Computed values

zirconium disilicide (space group Cmcm, no. 63), Ge substitutional on Zr by RPBE (remark: not checked against measurements) → formation energy relative to that of Ge's most stable site (extreme Zr-rich limit, where a native defect costs no energy) 4.46 eV, formation energy relative to that of Ge's most stable site (extreme Si-rich limit, where a native defect costs no energy) 0.03 eV, formation energy relative to that of Ge's most stable site (chemical potentials midway between their two extremes) 2.25 eV